Computed values

We ran optB88-vdW//r²SCAN+rVV10 on the reaction HfCp(NMe2)3 → C11H22HfN3* + H* (by C-H scission; HfCp(NMe2)3 = (cyclopentadienyl)tris(dimethylamido)hafnium) at a full inhibitor layer of 1,3-dimethylimidazol-2-ylidene (bound by IMe → C5H7N2* + ½ H2; 3.4 per nm²) on clean Cu(111) surface (supercell area of 1.48 nm²) (remark: not checked against measurements; the inhibitors move aside, over an unknown barrier) and found that its apparent barrier (transition state vs. separated reactants) is 0.99 eV, its activation energy E_a referenced to the adsorbed state is 2.01 eV and its inhibitor-induced shift in transition-state energy (inhibited minus uninhibited surface, each at its best site) is 1.52 eV.

We ran PBEsol ΔSCF on r²SCAN+rVV10 geometries on a Br atom (bonded to Ti, and to Al of the surface; one of 4 alike) of intact adsorbed TiBr4 on bare NiAl(110) (coverage 1.08 per nm²) (remark: not checked against measurements) and found that its Br 3d5/2 CLS vs. Ti-bonded Br in gas-phase TiBr4 (WF of the adsorbate-free surface added) is -2.21 eV.

We ran BEEF-vdW on rescaled rev-vdW-DF2 geometries on Hf_Pt in Pt(111) (site depth 4.6 Å) (remark: the same calculation in rev-vdW-DF2 missed its lab check on pure metals) and found that its substitution energy E_sub (Hf on the Pt site, elemental solid reference states) is -4.53 eV.

When the He–La pair (neutral atoms, isolated) (lowest electronic state found, head-on collision, vs. center-of-mass energy) is calculated with scalar-relativistic CCSD(T) (remark: not checked against measurements), the classical turning point at 1000 eV is 0.2954 Å and the classical turning point at 3000 eV is 0.1727 Å.

We ran rev-vdW-DF2 on adsorbed SiBr4 on Si–Ti-terminated C54-TiSi2(131) (lattice constants ordered a < b < c) (remark: a pose with a barely broken bond is lower; some starts fell apart, so it may be short-lived) and found that its adsorption-induced change in zero-point energy is -0.01 eV, its net adsorbate charge (Bader partitioning of the electron density) is -0.42 e, its work function change upon adsorption at one adsorbate per 1.11 nm² is 0.05 eV and its highest harmonic vibrational frequency of the adsorbate is 428 cm^-1.

We ran PBEsol on Hf0.5Zr0.5O2:Si (Pca2₁, Si on 6.25% of cation sites) (Hf15Zr15Si2O64 SQS (one configuration), (111) film, in-plane strain -2% biaxial, single domain, long axis labelled 1, polarization axis labelled 3 with its sense taken from the fluorite parent) (remark: not checked against measurements) and found that its elastic stiffness C44 is 77 GPa, its elastic stiffness C55 is 39 GPa and its elastic stiffness C66 is 98 GPa.

When La–Si co-doped polar o-phase Hf0.5Zr0.5O2 (Pca2_1) with La on 6.25% and Si on 3.12% of cation sites, compensated by vacancies on 1.56% of O sites (zero stress, one Zr15Hf14La2SiO63 special quasirandom structure (SQS)) is calculated with HSE06 (remark: not checked against measurements), the bulk modulus (Voigt–Reuss–Hill average) is 185 GPa and the polycrystalline shear modulus in the Hill approximation is 89 GPa.

We ran r²SCAN+rVV10 on the reaction SiH2Cl* → SiH* + HCl(g) (elimination from an adsorbed fragment; the group's Cl leaves with one of its own H atoms) at the two atoms of one dimer (Si-SiH2Cl and Si-H) on otherwise hydrogen-covered silicon (001)-(2×1) surface (surface supercell of 2.36 nm²) (remark: not checked against measurements) and found that its reaction barrier referenced to the starting point of the path is 2.90 eV and its barrier for the back reaction of the adsorbed products is 0.26 eV.